{"formula": "CuKS4Y2(130) surface", "sg": "No. 63", "case": "terminated by a half layer of Cu, with K beneath, from the bulk band edges", "xc": "HSE06", "E_vac − E_CBM [eV]": 2.9}
{"formula": "Cu2C5NH4SCl", "sg": "Pc", "case": "(010) surface, ending in Cl over Cu and Cu, from the bulk band edges", "xc": "r2SCAN", "E_vac − E_CBM [eV]": 3.5}
{"formula": "rock-salt strontium sulphide(100) surface", "case": "SrS-terminated, with SrS beneath, from the bulk band edges", "xc": "r²SCAN+rVV10", "E_vac − E_CBM [eV]": 2.0}
{"formula": "BCuSSe(20-1) surface", "sg": "No. 9", "case": "Se-terminated, with B beneath, from the bulk band edges", "xc": "HSE06", "E_vac − E_CBM [eV]": 3.1}
{"formula": "2H-molybdenum(IV) selenide(0001) surface", "case": "Se-terminated, with Mo beneath, from the bulk band edges", "xc": "HSE06", "E_vac − E_CBM [eV]": 4.0}
{"formula": "serrabrancaite (MnPO4·H2O)", "case": "(010) face, terminated by 2 O, with 2 H and P beneath, from the bulk band edges", "xc": "HSE06", "E_vac − E_CBM [eV]": 5.3}
{"formula": "hexagonal YGaO3", "sg": "P63cm", "case": "(11-20) surface, ending in O over Ga3O5, from the bulk band edges", "xc": "r2SCAN", "E_vac − E_CBM [eV]": 2.7}
{"formula": "Ca2MnFeO5", "sg": "Pnma", "case": "(001) surface, ending in 2 O over O, from the bulk band edges", "xc": "HSE06", "E_vac − E_CBM [eV]": 3.6}
{"formula": "C9H11Cd2NO13(001) surface", "sg": "No. 2", "case": "terminated by a half layer of H, with H2O beneath, from the bulk band edges", "xc": "r²SCAN+rVV10", "E_vac − E_CBM [eV]": 3.0}
{"formula": "CrH16C8O2Br2", "sg": "P-1", "case": "(001) surface, ending in half a plane of H over half a plane of H and C, from the bulk band edges", "xc": "r²SCAN+rVV10", "E_vac − E_CBM [eV]": 1.5}
{"formula": "F7SrTa(10-1) surface", "sg": "No. 11", "case": "F-terminated, with 2 F, F, Ta, Sr and 2 F beneath, from the bulk band edges", "xc": "r2SCAN", "E_vac − E_CBM [eV]": 3.6}
{"formula": "Ge5Si11", "sg": "Cm", "case": "(100) surface, ending in Ge2Si2 over GeSi3 and Ge2Si2, from the bulk band edges", "xc": "HSE06", "E_vac − E_CBM [eV]": 4.0}
{"formula": "O8Sr6Zr(210) surface", "sg": "No. 225", "case": "O-terminated, with 2 Sr (out of Sr2ZrO2) and O beneath, from the bulk band edges", "xc": "HSE06", "E_vac − E_CBM [eV]": -0.5}
{"formula": "H10Mn3N4O2S8Sb4(100) surface", "sg": "No. 2", "case": "SbH2S-terminated, with H beneath, from the bulk band edges", "xc": "HSE06", "E_vac − E_CBM [eV]": 3.1}
{"formula": "AlPtTa(110) surface", "sg": "No. 216", "case": "AlPtTa-terminated, with AlPtTa beneath, from the bulk band edges", "xc": "r2SCAN", "E_vac − E_CBM [eV]": 4.1}
{"formula": "ordered BaSe0.5S0.5(21-34) surface", "sg": "No. 166", "case": "Ba2SeS-terminated, with Ba2SeS beneath, from the bulk band edges", "xc": "r²SCAN+rVV10", "E_vac − E_CBM [eV]": 2.3}
{"formula": "KSrPO4 (potassium strontium orthophosphate)", "sg": "No. 62", "case": "(210) face, O-terminated, with O beneath, from the bulk band edges", "xc": "r2SCAN", "E_vac − E_CBM [eV]": 0.3}
{"formula": "SrPdO3", "sg": "C2221", "case": "(110) surface, ending in Sr over O, from the bulk band edges", "xc": "HSE06", "E_vac − E_CBM [eV]": 3.5}
{"formula": "KVO3", "sg": "Pbcm", "case": "(100) surface, ending in O over O, V and O, from the bulk band edges", "xc": "r2SCAN", "E_vac − E_CBM [eV]": 5.5}
{"formula": "AgAl2CuO4(10-10) surface", "sg": "No. 187", "case": "CuO2-terminated, with 2 Al beneath, from the bulk band edges", "xc": "r2SCAN", "E_vac − E_CBM [eV]": 3.8}
{"formula": "Fe2BP3O12", "sg": "P63/m", "case": "(10-11) surface, ending in O (out of FePO2) over O, FePO (out of FePO2) and O, from the bulk band edges", "xc": "HSE06", "E_vac − E_CBM [eV]": 4.6}
{"formula": "BaCoF4", "sg": "Cc", "case": "(010) surface, ending in F over F and Ba, from the bulk band edges", "xc": "r²SCAN+U", "E_vac − E_CBM [eV]": 2.5}
{"formula": "AlGaInSb3(010) surface", "sg": "No. 44", "case": "AlGaInSb3-terminated, with AlGaInSb3 beneath, from the bulk band edges", "xc": "HSE06", "E_vac − E_CBM [eV]": 3.9}
{"formula": "F5FeSr(010) surface", "sg": "No. 14", "case": "terminated by a half layer of F, with F beneath, from the bulk band edges", "xc": "HSE06", "E_vac − E_CBM [eV]": 4.3}
{"formula": "Cu6TaNbS8", "sg": "P-4m2", "case": "(110) surface, ending in half a plane of Cu over 4 S, from the bulk band edges", "xc": "HSE06", "E_vac − E_CBM [eV]": 2.6}
{"formula": "ordered In0.25Ga1.75O3(110) surface", "sg": "No. 2", "case": "terminated by 3 O, with InGa3O5 beneath, from the bulk band edges", "xc": "HSE06", "E_vac − E_CBM [eV]": 3.9}
{"formula": "C10H8CoN6O4S2", "sg": "P-1", "case": "(100) surface, ending in 2 H (out of CH2O) over S and 2 C, from the bulk band edges", "xc": "r²SCAN+rVV10", "E_vac − E_CBM [eV]": 4.6}
{"formula": "Li2FeSiO4 (lithium iron orthosilicate)", "sg": "No. 31", "case": "(010) face, terminated by 2 Li, with 2 O beneath, from the bulk band edges", "xc": "HSE06", "E_vac − E_CBM [eV]": 0.9}
{"formula": "Cl2O3RbSeY(010) surface", "sg": "No. 2", "case": "O-terminated, with Cl beneath, from the bulk band edges", "xc": "r2SCAN", "E_vac − E_CBM [eV]": 2.2}
{"formula": "CaGa2Mg2N4(010) surface", "sg": "No. 8", "case": "CaGa2Mg2N4-terminated, with CaGa2Mg2N4 beneath, from the bulk band edges", "xc": "r2SCAN", "E_vac − E_CBM [eV]": 2.6}
{"formula": "BaGa2SiS6", "sg": "P1", "case": "(010) surface, ending in S over Ga, from the bulk band edges", "xc": "r2SCAN", "E_vac − E_CBM [eV]": 4.1}
{"formula": "barium tungsten oxide-II(001) surface", "case": "O-terminated, with 2 O beneath, from the bulk band edges", "xc": "r2SCAN", "E_vac − E_CBM [eV]": 1.9}